Ti$_{4}$CdAg [Pmmn, no. 59] was studied in PBEsol, where its formation energy equals -0.08 eV/atom.
CoMn [P3m1] (+2.4% biaxial strain in the (10-10) plane, other dimensions held) was studied in PBEsol, where its density of states within about 0.2 eV of the Fermi level equals 1.365 states/eV per atom, its mean Fermi velocity equals 2.482 10⁵ m/s, its spin polarisation near the Fermi level equals -8.85 %, its largest spin moment on one atom equals 1.418 μB, its energy relative to the unstrained cell equals 19.03 meV/atom and its mean in-plane stress, positive in tension equals 11.81 GPa.
Within BEEF-vdW, IrSn$_{2}$ [I4/mcm, no. 140] is found to have a density of states within about 0.2 eV of the Fermi level of 0.361 states/eV per atom.
SrLa2Se2F4 [I4/mmm] was studied in SevenNet-0+D3(BJ) (machine-learned potential), where its formation energy equals -3.38 eV/atom.
Within r²SCAN, Ag$_{2}$Au [P$\bar{3}$m1, no. 164] is found to have an elastic constant C13 of 93.39 GPa, an elastic constant C33 of 180.8 GPa, an elastic constant C44 of 26.92 GPa, a Poisson's ratio (Hill average) of 0.395, a longitudinal speed of sound in a polycrystal of 3.446 km/s and a transverse speed of sound in a polycrystal of 1.435 km/s.
Within r²SCAN, NaRhAs [P2$_{1}$3, no. 198] (at the lattice parameters of SrRhAs) is found to have a mean distance to the nearest neighbour of 2.583 Å and a mean distance from the Na site to its 8 nearest neighbours of 3.346 Å.
Within r2SCAN+D3(BJ)-ATM, C$_{12}$H$_{4}$Cl$_{4}$S$_{4}$ [P2$_{1}$/c, no. 14] (pressurized to 4 GPa) is found to have a theoretical band gap of 2.32 eV.
CaCu2GeSe4 [I-4] was studied in PET-OMat-S (machine-learned potential), where its volume equals 25.1 Å³/atom.
Within LDA, Zn$_{2}$SiSe$_{4}$ [Fd$\bar{3}$m, no. 227] is found to have a bulk modulus of 84 GPa.
Within HSE06@PBE, Ag$_{3}$AsSe$_{3}$ [R3c, no. 161] (under biaxial strain of -1.5% in the (0001) plane) is found to have a theoretical smallest direct gap of 1.794 eV.
B$_{3}$N$_{2}$As [Fmm2, no. 42] was studied in rev-vdW-DF2, where its formation energy equals -0.30 eV/atom.
CuAsSe$_{4}$ [C2/m, no. 12] (+5.4% [100]/[010] shear strain) was studied in PBEsol, where its mean distance to the nearest neighbour equals 2.497 Å, its shortest distance from Cu to its first shell of neighbours equals 2.464 Å and its longest distance from Cu to its first shell of neighbours equals 2.627 Å.